formula	symmetry	case	method	remark	result
gaseous Al(CH2Ph)Cl2	-	name: (benzyl)dichloroaluminium	CCSD(T)//ωB97X-D3(BJ)	-	VIE 8.79 eV; IP_ad 8.36 eV
the reaction CCF3* → CCF2* + F* on Ir(100)	-	-	harmonic transition-state theory on rev-vdW-DF2	this method missed its lab check on barriers	base-10 logarithm of the forward reaction rate constant in s⁻¹ at 200 °C 2.1; base-10 logarithm of the forward reaction rate constant in s⁻¹ at 300 °C 4.1; base-10 logarithm of the forward reaction rate constant in s⁻¹ at 400 °C 5.4; log10(k_rev/s⁻¹) at 300 °C, per site at unit coverages 6.2
gaseous Sn(OMe)3	-	name: trimethoxotin	G0W0@ωB97X-D3(BJ)//ωB97X-D3(BJ)	not checked against measurements	IE of occupied level 13, numbered from the top with degenerate levels merged 15.7 eV; IE of occupied level 14, numbered from the top with degenerate levels merged 17.0 eV; IE of occupied level 15, numbered from the top with degenerate levels merged 21.9 eV; IE of occupied level 16, numbered from the top with degenerate levels merged 30.0 eV; IE of occupied level 17, numbered from the top with degenerate levels merged 30.6 eV
hydroxylated α-cristobalite SiO₂(101) (single silanols, 4.9 OH/nm²)	-	band of the torsion of OH bonded to Si (mixed with the torsion of NH2 bonded to N; 3 modes per cell) at the reacting site after the step O-MoCl4* + N2H4 → O-MoCl3(NHNH2)* + HCl (earlier: MoCl5 binds at O-H and loses Cl as HCl), cell area 1.6 nm²	r2SCAN+rVV10	not checked against measurements; the product may have lower forms; less sure, as it couples to atoms that were held	I_IR per cell (E ⊥ surface) 33 km/mol
gaseous BCl2(NEtMe)	-	name: dichloro(ethylmethylamino)borane	G0W0@ωB97X-D3(BJ)//ωB97X-D3(BJ)	-	IE of occupied level 13, numbered from the top with degenerate levels merged 16.5 eV; IE of occupied level 14, numbered from the top with degenerate levels merged 17.7 eV
CuBe	Pm-3m	cleavage on the (100) plane, cut between atomic planes 1.34 Å apart, with Cu outermost on one side and Be on the other	r²SCAN	not checked against measurements	Griffith work of fracture after relaxation in a 1×1 in-plane cell (both fracture surfaces together) 4.16 J/m²; unrelaxed cleavage energy (total for both faces) 4.35 J/m²; ideal cleavage strength (rigid separation) 25.7 GPa; critical opening δ_c at peak cohesive stress 0.71 Å; rigid decohesion energy per bond crossing the cleavage plane 0.32 eV
4H-SiC	P63mc	Al on Si's site next to F on C's site, 4H polytype, charge +1, spin 1/2, on the hexagonal site of Si and the quasi-cubic site of C, about Cs symmetry, nucleus: Al with 3 C at 1.93 to 1.95 Å and 1 F at 1.95 Å, part of the defect, 3.43 Å from the atom with the most spin	HSE06	this charge is never the stable one	aluminum-27 nuclear quadrupole coupling eQV_zz/h 27.4 MHz; quadrupole asymmetry parameter 0.08; integrated spin magnetization in the atom's Voronoi volume 0.023 electrons; s contribution to the site's PAW-sphere spin magnetisation 0.001 electrons; l = 1 component of the spin population in the atom's PAW sphere 0.007 electrons
AbC BcA-stacked SnSSe/ZrSe₂ heterobilayer with SnSSe on top, ordered S-Sn-Se from the bottom	-	bottom-up stacking notation, uppercase anions, strained into a commensurate 1×1 cell	rev-vdW-DF2	not checked against measurements; rough, as the gap is nearly or fully closed	VBM relative to the vacuum level above -5.541 eV; conduction-band minimum (CBM) measured from the upper-surface vacuum level -5.399 eV
reaction Si(CH₂CH₂CF₃)(CH₃)₂-OSiH₃ + OH⁻ (aqueous Si–O cleavage, cluster model for silylated oxides or low-k films)	-	microsolvated by 3 extra waters, 1 mol/L etchant, associative route	B3LYP-D4/C-PCM	this method missed its lab check	ΔG(lower → upper point) at T = 25 °C using the barrier-determining pair from ωB97M-V 82.6 kJ mol⁻¹
cubic NbC	Fm-3m, No. 225	Ga interstitial (Gaᵢ)	PBEsol on r2SCAN geometries	not checked against measurements; the ideal crystal is unstable in this method; it pushes an atom of C off its site	heat of solution of Ga from bulk gallium 7.20 eV
O vacancy adjacent to the Si(001)/SiO₂ interface in model 3	-	0.9 Å into the Si from interface 1, total charge 0, reaction: Si-Si + H2O → Si-OH + H-Si	r2SCAN+rVV10 + transition-state theory with a kT/h prefactor	one path at one site in one model; the bonds that change differ from those named; the reactants have a lower arrangement; not checked against measurements	log10(k_forward [s⁻¹]), ZPE included, at 125 °C 9.4; log10(k_forward [s⁻¹]), ZPE included, at 400 °C 11.1
the reaction CF3C(O)CC(CF)O* → CC(O)CC(CF3)O* + F* on Al/Cu-terminated θ-CuAl2(101)	-	-	harmonic transition-state theory on optB88-vdW//rev-vdW-DF2	the same calculation in rev-vdW-DF2 missed its lab check on barriers	base-10 logarithm of the forward reaction rate constant in s⁻¹ at 200 °C 10.6; base-10 logarithm of the forward reaction rate constant in s⁻¹ at 300 °C 11.1; base-10 logarithm of the forward reaction rate constant in s⁻¹ at 400 °C 11.4; log10(k_rev/s⁻¹) at 300 °C, per site at unit coverages -8.7
a single Ru adatom at a B step (with a triangular microfacet) of Os(0001)	-	-	transition-state theory on RPBE with r2SCAN+rVV10's prefactor	the same calculation in r2SCAN+rVV10 missed its lab check on barriers; functionals disagree on its spin	step-edge diffusion hop rate per path along the lower side of the step at 25 °C 66 s⁻¹; step-edge diffusion hop rate per path along the lower side of the step at 100 °C 8000 s⁻¹; step-edge diffusion hop rate per path along the lower side of the step at 250 °C 1.9e+06 s⁻¹; step-edge diffusion hop rate per path along the lower side of the step at 400 °C 3.9e+07 s⁻¹
baddeleyite-type HfO₂	-	Ca-for-Hf substitution next to a N-for-O substitution (Ca_Hf–N_O), charge +2, spin 1/2, on the O site with 3 Hf at a mean 2.08 Å, about C1 symmetry, nucleus: O with 1 N at 1.35 Å, 2 Hf at 2.17 to 2.55 Å and 1 Ca at 2.26 Å, 1.35 Å from the atom with the most spin	PBEsol on HSE06 geometries	-	isotropic ¹⁷O HFCC -6.41 MHz; uniaxial hyperfine constant b of the oxygen-17 nucleus (A∥ = a + 2b) -28.3 MHz; C_Q(¹⁷O) -11.2 MHz; integrated spin magnetization in the atom's Voronoi volume 0.164 electrons
monoclinic P21/c HfO₂ co-doped with Ca (6.25%) and Ta (12.5%) on the cation sublattice	-	cell and ions relaxed to zero stress, single Hf₂₆Ta₄Ca₂O₆₄ SQS cell	PBEsol	not checked against measurements	pseudocubic short-axis length 5.102 Å; intermediate pseudocubic lattice constant 5.175 Å; longest pseudocubic lattice constant 5.268 Å
the gas-phase ligand exchange WBr5 + SiH2Cl2 → WHBr4 + SiHBrCl2	-	-	ωB97X-D3(BJ)	-	entropy of the doublet transition state relative to the separated reactants at 298 K and 1 bar -188.5 J/(mol K); vibrational zero-point component of Δ‡H on the doublet PES referenced to the separated reactants 3.3 kJ mol⁻¹
amorphous In-Zn oxide (In:Zn = 2:1)	-	In atom (bonded to 5 O; 2.00 Å from the defect) at an O vacancy (charge +2; the missing O was bonded to 3 In; nearest metals In at 2.0 Å, In at 2.0 Å, In at 2.2 Å, In at 3.4 Å and In at 3.4 Å)	r²SCAN	such values missed their lab check, which had only other elements; a learned potential made the glass	C_Q(¹¹⁵In) -187 MHz; η (EFG) 0.27
amorphous 1:1:4 indium-gallium-zinc oxide	-	O atom (neighbours Zn at 1.91 Å (which has 4 O), Zn at 1.96 Å (4 O), In at 2.03 Å (2 O); 3.4 Å from the defect) at an O vacancy holding one H (charge 0; as H on metal; the missing O was bonded to 1 In and 2 Zn; nearest metals Zn at 1.8 Å, Zn at 1.9 Å, In at 2.5 Å, Zn at 2.8 Å and In at 3.0 Å)	HSE06 on r2SCAN geometries	a learned potential made the glass; this form is never the stable one in HSE06	atomic s spin population ρ_s in the PAW sphere 0.005 electrons; p contribution to the atom's net spin in its projector augmented-wave (PAW) sphere 0.099 electrons
wurtzite GaN	P63mc	Ce on Ga's site, charge +1, no free-carrier scattering, 1e20 defects/cm³, 300 K, relaxation-time approximation	HSE06 (partly with r2SCAN force constants) + T-matrix and Boltzmann transport	the same calculation in r2SCAN missed its lab check on dopants that give free carriers; the defect's scattering is probably a little low	frequency up to which the spectral thermal conductivity integrates to 50% of κ_lat 3.6 THz; phonon mean free path Λ corresponding to a normalized cumulative thermal conductivity of 50% 150 nm
an O vacancy with added 2 F near the interface of amorphous HfO2 on amorphous SiO2 (model 2)	-	0.3 Å into the amorphous HfO2 from interface 1	r²SCAN	one site in one model; a lower structure may be missing; not checked against measurements	binding energy relative to 2 separated F interstitials 5.5 Å deep in amorphous SiO₂ (positive for binding), with the Fermi level at the a-HfO₂ VBM 4.10 eV; energy gained by binding 2 separate interstitial F atoms from 5.5 Å into a-SiO₂ (positive if bound), E_F at the middle of the a-HfO₂ band gap 5.34 eV
a-La₂O₃/a-HfO₂ interface with a nearby oxygen vacancy	-	4.1 Å from interface 2 in a-HfO₂, coordinated by 3 Hf, E_F at the a-La₂O₃ VBM, chemical potential referenced to O₂ molecules	HISS	one site in one model; a nearby site is lower; a lower state of another sort isn't counted; a lower structure may be missing; not checked against measurements	formation energy, charge state +2 -0.16 eV
SiBr2 adsorbed on Sc/Si-terminated ScSi(010) (axes c < a < b)	-	-	rev-vdW-DF2	-	adsorption-induced change in zero-point energy 0.01 eV; net charge of the adsorbed species by Bader analysis -1.46 e; adsorbate-induced work function change, one adsorbate per 1.16 nm² 0.97 eV; highest harmonic vibrational frequency of the adsorbate 243 1/cm
tetragonal ZrSiO₄	I4₁/amd, No. 141	Al-for-Si substitution next to a F-for-O substitution (Al_Si–F_O), charge -1, spin 1/2, about Cs symmetry, nucleus: O with 1 Si at 1.61 Å and 2 Zr at 2.19 to 2.21 Å, 2.21 Å from the atom with the most spin, mean of 2 alike	HSE06	the sign means little, as η is near 1	C_Q(¹⁷O) -2.71 MHz; quadrupole asymmetry parameter 0.96
regular Ge-Ge bond with 2 added H atoms near the nitrided GeO₂/Ge(001) interface	-	1.1 Å on the germanium side of interface no. 2	HSE06	one site in one model; the passivant doesn't stay bonded at the defect; its depth differs with its charge	net spin moment of the cell at charge +2 0.00 μ_B